{"compound": "Si(100)-(2×1), with one OH and one H on each dimer, and every OH on the same side of the row", "system": "band of the antisymmetric deformation of CH3 bonded to C (mixed with the scissor of CH2 bonded to C and N; antisymmetric deformation of CH3 bonded to N; 7 modes per cell) at the reacting site after the step O-H* + Hf(NEtMe)4 → O-Hf(NEtMe)3* + HNEtMe, 1.2 nm² cell", "method": "PBEsol", "remark": "the product may have lower forms", "intensity-weighted mean harmonic frequency [cm-1]": 1409}
{"compound": "α-cristobalite SiO2(101) surface with 4.9 single silanol groups per nm²", "system": "band of the O-H stretch of OH bonded to Hf and Zr (one mode per cell) at the reacting site after the step Hf-O-H* + ZrCl4 → Hf-O-ZrCl3* + HCl (earlier: HfCl4 binds at O-H and loses Cl as HCl, then H2O replaces the grafted group's Cl with OH, releasing HCl (three times)), 1.6 nm² surface cell", "method": "r2SCAN+rVV10", "remark": "such values missed their lab check in r2SCAN+rVV10; the product may have lower forms", "harm. freq. [cm-1]": 3797, "band position with Morse anharmonic correction [cm-1]": 3610, "harmonic vibrational frequency upon H-to-D isotopic substitution [cm-1]": 2765}
{"compound": "β-Si3N4", "system": "(B_Si + Ti_Si) complex, charge -1, Cs symmetry, local vibrational mode: the highest of 3, mostly of atoms other than the defect's B, in a phonon gap", "method": "RPBE at r2SCAN's lattice", "remark": "its lab check passed, but had no case like this", "harm. freq. [cm-1]": 795}
{"compound": "HfO2", "space_group": "Pca21", "system": "C on O's site next to interstitial H, charge -3, at a 4-fold site of O, C1 symmetry, local vibrational mode: the 2nd highest of 4", "method": "PBEsol at r2SCAN's lattice", "harm. freq. [cm-1]": 1240}
{"compound": "hydroxylated α-Al2O3(0001) slab bearing 15.3 bridging OH per square nanometer of surface", "system": "band of the O-H stretch of hydrogen-bonded OH bonded to two Al (the 3rd highest in wavenumber of 4 such; one mode per cell) at the reacting site before the step O-H* + O-MoF5* → (O)2MoF4* + HF (earlier: MoF6 binds at O-H and loses F as HF), 1.4 nm² surface cell", "method": "rev-vdW-DF2", "remark": "such values missed their lab check in r2SCAN+rVV10", "harm. freq. [cm-1]": 3506}
{"compound": "hydroxyl-terminated bixbyite In2O3(111) with 3.4 bridging OH groups per square nanometer", "system": "band of the bend of OH bonded to three In (the higher in wavenumber of 2 such; one mode per cell) at the reacting site after the step O-H* + MoO2Cl2 → O-MoO2Cl* + HCl, 1.8 nm² surface cell", "method": "r2SCAN+rVV10", "remark": "such values missed their lab check in r2SCAN+rVV10; the product may have lower forms", "harm. freq. [cm-1]": 677, "harmonic vibrational frequency upon H-to-D isotopic substitution [cm-1]": 514}
{"compound": "GaN(0001), with OH on three in four of the top Ga atoms and H2O on the rest", "system": "band of the torsion of OH2 bonded to Ga (mixed with the bend of OH bonded to Ga; the highest in wavenumber of 3 such; one mode per cell), 1.0 nm² cell", "method": "rev-vdW-DF2", "remark": "the slab has an unscreened polarization field", "harm. freq. [cm-1]": 839}